Calculated properties

Crystal; System; Functional; Remark; Free-surface segregation energy (interstitial, bulk RuAl reference, solute on the RuAl fracture face, negative = binding) [eV]
interstitial F at the RuAl(110)/Ti(0001) coincidence interface; A = 1.26 nm² per solute, coincidence lattice of 10:18 surface meshes, azimuthal rotation 5.3°, Ti strained by -2.2% and -4.2%; DFT (r2SCAN); "not checked against measurements; an idealized interface, with no sites tried inside the Ti; a lower, rearranged form isn't counted; the conductor would break within itself first"; -4.50